Computed values

## Sn2SiGe3 in P1, neutral Si vacancy (next to 2 Ge and 2 Sn), 24-atom cell, from the pure elements
HSE06 results
remark: doubtful: it includes the strain energy of another functional's geometry
defect formation energy: 1.97 eV

## intermetallic Ti$_{4}$Mo$_{3}$(10-11) slab in R-3m, 11.3 Å film
HSE06 results
density of states within about 0.2 eV of the Fermi energy: 0.903 states/eV per atom

## Ga$_{6}$N$_{2}$P$_{3}$As in P3m1, Si dopant on an As site (Si$_\text{As}$), 1 in 4
r²SCAN+rVV10 results
remark: doubtful: the moment doesn't fit the electron count, so bands are partly filled on this k-mesh
calculated energy gap between occupied and unoccupied states: 0.000 eV

## thallium bismuth telluride Tl$_{5}$BiTe$_{4}$, (110) slab, about 9 Å thick (on the ordered crystal's own axes), with In for the outermost Tl
PBEsol results
electron affinity χ: 3.84 eV

## rubidium chloride RbCl in R3m, Sr dopant on a Rb site (Sr$_\text{Rb}$) (site 1 of 2), 1 in 14
r2SCAN results
remark: doubtful
net spin magnetic moment per cell: 0.000 μB
maximum local spin moment: 0.000 μB

## 1T-SiTe$_{2}$ in P-3m1, Cd dopant on a Si site (Cd$_\text{Si}$), 1 in 9
r²SCAN+rVV10 results
lattice parameter a: 3.795 Å
average distance from the dopant site to its 6 nearest neighbors: 2.892 Å
ΔV$_{atom}$/V$_{atom}$: 1.501 %

## Pt2GeSn in Pmmn, (100) surface, 4.0 Å film
MS-B86bl results
workfunction: 4.62 eV

## La6C2N in C2/m, (010) surface, 3.6 Å film
PBEsol results
surface energy σ: 0.78 J/m^2

## Ba$_{2}$CdAsBi(110) slab in Cmc2$_{1}$, 4.6 Å film
LDA results
calculated direct gap E$_{g}$,dir: 0.883 eV

## intermetallic IrRhAl$_{4}$(010) slab in C2/m, 3.6 Å film
HSE06 results
calculated bandgap energy: 0.00 eV

## Cu
WC results
density of states within about 0.4 eV of the Fermi energy: 0.269 states/eV per atom

## ilmenite NiTiO3 in R-3, Lu substituting for Ti, 1 in 8
r2SCAN results
remark: not the ground state
lattice parameter a: 5.069 Å
lattice parameter c: 13.67 Å
average distance from the dopant site to its 6 nearest neighbors: 2.187 Å
ΔV$_{atom}$/V$_{atom}$: 1.374 %